Calculated properties

* Ga1 In3 S1 Te3 (#8), neutral $\mathrm{V_{S}}$, pure-element reservoirs, 32-atom supercell: r2SCAN formation enthalpy 2.22 eV
* Mo2 S1 Se3 (#25), neutral $\mathrm{V_{Se}}$ (site 3 of 3), pure-element reservoirs, 48-atom supercell: r2SCAN+rVV10 formation enthalpy 2.88 eV
* Co12 Mo2 Nb1 W1 (#44), neutral $\mathrm{Mo_{Co}}$ (site 1 of 6), pure-element reservoirs, 32-atom supercell: r2SCAN formation enthalpy 1.09 eV
* SrAg2BiF8 (P-1), neutral Bi-on-Ag antisite, 36-atom cell, from the pure elements: r2SCAN formation enthalpy -5.17 eV